First-principles data

DFT-r2SCAN run on hexagonal Sc9Be4Si8Te3 in P-62m finished: volumetric mass density = 4.07 g/cm³, cohesive energy per atom = 4.80 eV atom⁻¹, DOS at E_F = 0.477 per eV per atom
DFT-r2SCAN run on tetragonal La3Mn2Fe2Si4 in I-4m2 finished: volumetric mass density = 5.70 g/cm³, cohesive energy per atom = 4.73 eV atom⁻¹, DOS at E_F = 0.391 per eV per atom
r2SCAN+rVV10 run on NiCoFe2Se8 in P2 finished: volumetric mass density = 7.00 g/cm³, E_hull (compound itself excluded from the hull) = 22 meV/atom, cohesive energy per atom = 3.77 eV atom⁻¹, DOS at E_F = 0.17 per eV per atom
DFT-PBE run on cubic CrSbTe in P2_13 finished: volumetric mass density = 6.80 g/cm³, E_hull (compound itself excluded from the hull) = 51 meV/atom, cohesive energy per atom = 3.13 eV atom⁻¹
DFT-r2SCAN run on hcp Tc in P6_3/mmc finished: volumetric mass density = 11.45 g/cm³, E_hull (compound itself excluded from the hull) = 0 meV/atom, cohesive energy per atom = 6.26 eV atom⁻¹, DOS at E_F = 0.90 per eV per atom; vs lab value: density 11.5 g/cm³ (hexagonal, 293.15 K), cohesive energy 6.85 eV per atom (0 K)
r2SCAN+rVV10 run on hexagonal NbMo3Re3 in P-6m2 finished: volumetric mass density = 13.99 g/cm³, E_hull (compound itself excluded from the hull) = 117 meV/atom, cohesive energy per atom = 6.97 eV atom⁻¹, DOS at E_F = 0.86 per eV per atom
r2SCAN+U+rVV10 run on VF2 in P42/mnm finished: volumetric mass density = 3.98 g/cm³, E_hull (compound itself excluded from the hull) = -142 meV/atom; vs lab value: density 3960 kg/m³ (tetragonal)
DFT-r2SCAN run on trigonal Lu2ThO4F2 in P-3m1 finished: volumetric mass density = 9.53 g/cm³, E_hull (compound itself excluded from the hull) = 43 meV/atom, cohesive energy per atom = 7.20 eV atom⁻¹
DFT-r2SCAN run on tetragonal Ba4CaCu3O8 in I4/mmm finished: volumetric mass density = 5.72 g/cm³, E_hull (compound itself excluded from the hull) = 19 meV/atom, cohesive energy per atom = 4.93 eV atom⁻¹, DOS at E_F = 0.12 per eV per atom
DFT-r2SCAN run on orthorhombic Ba3P4 in Fdd2 finished: volumetric mass density = 4.18 g/cm³, E_hull (compound itself excluded from the hull) = -34 meV/atom, cohesive energy per atom = 3.98 eV atom⁻¹
r2SCAN+rVV10 run on monoclinic MnCrSBr2 in Cm finished: volumetric mass density = 4.44 g/cm³, cohesive energy per atom = 3.68 eV atom⁻¹
DFT-r2SCAN run on Li2BeTiS4 in I-4 finished: volumetric mass density = 2.15 g/cm³